Computed values

TlAg2 in Cmcm was studied in r2SCAN, where its bulk modulus K equals 42 GPa.

Within GFN1-xTB (tight binding), Ga6NP4As in P3m1 is found to have a bulk modulus K of 68 GPa.

GaPdCa in P21/c was studied in r2SCAN, where its bulk modulus K equals 61 GPa.

MnK3Cl5 in I4/mcm was studied in HISS, where its bulk modulus K equals 14 GPa.

Within r2SCAN, SnNa2MgS4 in I-4 is found to have a bulk modulus K of 28 GPa.

Within PBEsol, CeCs2I6 in Fm-3m is found to have a bulk modulus K of 11 GPa.

Cd3HgSeS3 in P1 was studied in MACE-MPA-0 (machine-learned potential), where its bulk modulus K equals 47 GPa.

Within MEAM (force field), Pd2Co in Immm is found to have a bulk modulus K of 271 GPa.

Within PET-OMat-S (machine-learned potential), LiSc2Mg2 in I4/mmm (on the lattice of Mg2Sc2Cu) is found to have a bulk modulus K of 48 GPa.

Within PET-OMat-S (machine-learned potential), La2ScInN in P4/mmm is found to have a bulk modulus K of 73 GPa.

Within PBEsol, CuIr5 in P4/mmm is found to have a bulk modulus K of 330 GPa.

Sn2Cu2Ca in C2/m was studied in PBEsol, where its bulk modulus K equals 70 GPa.

Experimentally, ZnS (zincblende, F-43m) has a bulk modulus of 77 GPa (low-temperature limit). Within Stillinger-Weber (force field), 9R-zinc sulfide is found to have a bulk modulus K of 79 GPa.

LaLuGeN2O2 in P3m1 was studied in MACE-MPA-0 (machine-learned potential) (remark: doubtful: the cell is unstable against strain in DFT), where its bulk modulus K equals 111 GPa.

Within SevenNet-0+D3(BJ) (machine-learned potential), Ca3PClBr2 in P4/mmm is found to have a bulk modulus K of 46 GPa.

Within PBEsol, Sr2NiPt3Si4 in P-4m2 is found to have a bulk modulus K of 124 GPa.

Ru5Ir2Ni in R-3m was studied in MACE-MPA-0 (machine-learned potential), where its bulk modulus K equals 316 GPa.

Within PBEsol, Hf2TiRu in P4/mmm is found to have a bulk modulus K of 147 GPa.

AlCd2NaTe4 in I-42m was studied in r2SCAN, where its bulk modulus K equals 34 GPa.

CoB in I41/amd was studied in PBEsol, where its bulk modulus K equals 321 GPa.

Within rev-vdW-DF2, H3S2 in P1 is found to have a bulk modulus K of 8 GPa.

Within PBEsol, Ti6Ge2Pt in P-62m is found to have a bulk modulus K of 148 GPa.

Within PET-MAD-S 1.6 (machine-learned potential), Al5InP2Sb4 in Cm is found to have a bulk modulus K of 57 GPa.

antimony selenobromide in P63mc was studied in r²SCAN+D3(BJ), where its bulk modulus K equals 24 GPa.